| formula | space group | system | functional | remark | result | expt. |
|---|---|---|---|---|---|---|
| HfSnSe2Te2 | #164 | Sn_Hf× defect, 24-atom cell, from the pure elements | revTPSS | doubtful: it includes the strain energy of another functional's geometry | formation enthalpy 2.6 eV | - |
| BaV3O8 | #11 | N_O defect (site 3 of 6), 1 in 32 | PBEsol | - | total spin moment per cell 3 Bohr magnetons; maximum local spin moment 0.453 Bohr magnetons | - |
| ErPtSb | F-43m | neutral Sb vacancy, 24-atom cell | PBEsol | - | average outward relaxation of the first-neighbor shell around the defect 0.136 Å; maximum host-atom displacement Δr_max 0.136 Å | - |
| BeCdZnTe3 | #156 | - | GLLB-SC | - | electron effective mass 0.13 mₑ | - |
| InSbCl6 | #149 | Cl_i× defect, 24-atom cell | rVV10 | - | total spin moment per cell 1 Bohr magnetons; maximum local spin moment 0.454 Bohr magnetons | - |
| Cs3KAg2SbAs | #6 | - | optB86b-vdW | - | volume per atom 37 Å3/atom | - |
| PdNiAu6 | I4/mmm | - | SevenNet-l3i5 (machine-learned potential) | - | single-crystal elastic constant C44 28.14 GPa; νH 0.432; aggregate compressional wave velocity VP 3.079 km s⁻¹; isotropic aggregate VS 1.064 km s⁻¹; Debye temperature from elastic wave velocities 140.8 K | - |
| In2Ga4P5Sb | Cm | - | r²SCAN | - | theoretical largest gap near EF 0.871 eV; theoretical occupied-unoccupied gap 0.871 eV | - |
| orthorhombic YTiO3 | - | - | r²SCAN | - | maximum local spin moment 0.713 Bohr magnetons | ordered moment = 0.77 μB (powder, for Ti, low temperature, neutron diffraction) |
| nickel carbodiimide | #63 | P_N defect, 1 in 16 | r²SCAN | doubtful | total spin moment per cell 0.000 Bohr magnetons | - |
| ScCr2Te4(001) surface | #12 | 12.2 Å film | HSE06 | doubtful: it includes the strain energy of another functional's geometry | surface energy γ 0.7 J m⁻² | - |
| LaAuO3 | #11 | La_Au× defect, 30-atom cell | HSE12 | - | theoretical largest gap near EF 4.065 eV; theoretical occupied-unoccupied gap 4.065 eV | - |
| Na2CrF4(010) surface | #14 | 4.7 Å film | r²SCAN | - | surface energy γ 0.3 J m⁻² | - |
| Sr2Zn3InGe4 | #115 | Si_Ge defect (site 3 of 3), 12.5% Si | r²SCAN | doubtful: the k-mesh, or the interpolation on it, may be too coarse | electronic DOS in a window of about ±0.4 eV centered on the Fermi energy 0.155 states/eV per atom | - |
| Ti3AgCu4 | #25 | Cu_Ag× defect, 32-atom cell, from the pure elements | N12 | doubtful: it includes the strain energy of another functional's geometry | formation enthalpy -0.3 eV | - |
| double perovskite lanthanum zinc titanate | - | S_O defect (site 3 of 3), 1 in 24 | HSE06 | - | substitution energy E_sub 3.7 eV | - |